AlCr (Pm$\bar{3}$m, no. 221)
functional: MACE-MPA-0 (machine-learned potential)
remark: not the ground state; without LO-TO splitting
top optical phonon: 279 cm⁻¹

BSF (R3m)
functional: rev-vdW-DF2
lowest optical phonon at the zone centre (negative if imaginary): 240.9 cm⁻¹
lattice thermal conductivity along the c axis at 300 K: 2.418 W/(m K)
mean lattice thermal conductivity at 300 K with a single isotope of each element: 22.71 W/(m K)